First-principles data

[r2SCAN+rVV10] GeVSe4 [P2/m]: net magnetic moment μ = 0.00 Bohr magnetons per atom
[r2SCAN+rVV10] TaBS [R-3m, no. 166]: E_exf per unit area = 25.2 meV/Å^2, energy of exfoliation = 37 meV per atom, N(E_F) of the monolayer = 0.15 per eV per atom, work function W of the 2D sheet = 5.52 eV, monolayer thickness between outermost atomic centers = 6.39 Å